DFT results

Crystal, Case, Functional, Interatomic distance r(Si-Ge) for the bond to the departing group [Å], Imag. freq. (abs. value) [1/cm], Forming Si–O bond distance [Å], Attack angle relative to the bond to the leaving group [deg]
transition structure of the aqueous acid hydrolysis (H3O⁺) of Si-Ge in the SiH3-GeH3 model cluster of SiGe, "3 further explicit waters, etchant at 1 mol/L, direct path with no adduct; at this point: Si-O forms, Si-Ge breaks and 2 H transfers", B3LYP-D4/C-PCM, 3.050, 567, 1.772, 175